Task: estimate the AM05 result for rock-salt SnSb (Fm-3m, No. 225).
Answer: formation energy -0.01 eV per atom

Q: What does GGA-PBE give for FeCo2Mn (Pmmm, No. 47) (remark: doubtful: it includes the strain energy of another functional's geometry)?
A: The formation energy is 0.08 eV per atom.

Task: estimate the PW91 result for KCuCl2 (P4/mmm).
Answer: formation energy -0.93 eV per atom

Task: estimate the SevenNet-l3i5 (machine-learned potential) result for KAuRe2O8 (I-4, No. 82).
Answer: formation energy -1.43 eV per atom

Task: estimate the PET-OMat-S+D3(BJ) (machine-learned potential) result for TaCl2I2 (Immm, No. 71).
Answer: formation energy -1.21 eV per atom

Task: estimate the PBE+D3(BJ) result for AgNS2 (Imm2, No. 44).
Answer: formation energy 0.43 eV per atom

Q: What does GGA-PBE give for TiSi4C5 (R3m, No. 160)?
A: The formation energy is -0.20 eV per atom.

Q: What does PET-OMat-S (machine-learned potential) give for LaPd2As2 (I4/mmm)?
A: The formation energy is -0.91 eV per atom.

Q: What does GGA-PBEsol give for InGa2N2As (P3m1)?
A: The formation energy is -0.09 eV per atom.

Q: What does GGA-PBEsol give for ZnHgSeTe (P3m1, No. 156)?
A: The formation energy is -0.34 eV per atom.

Task: estimate the PET-OMat-S (machine-learned potential) result for LiIn2H6 (P321, No. 150).
Answer: formation energy 0.17 eV per atom

Task: estimate the PET-OMat-S (machine-learned potential) result for Ru5Cu2Al3 (P2/m, No. 10).
Answer: formation energy -0.19 eV per atom

Q: What does PET-MAD-S 1.6 (machine-learned potential) give for Sr2NF (R-3m, No. 166)?
A: The formation energy is -2.11 eV per atom.

Task: estimate the MACE-MPA-0 (machine-learned potential) result for Ga7InAs8 (Pm, No. 6).
Answer: formation energy -0.33 eV per atom

Q: What does SevenNet-l3i5 (machine-learned potential) give for Pb2BiNbO6 (I4/m, No. 87)?
A: The formation energy is -1.61 eV per atom.

Task: estimate the GGA-PBE result for MnCo2O4 (I4_1/amd, No. 141) (remark: doubtful: it includes the strain energy of another functional's geometry).
Answer: formation energy -1.20 eV per atom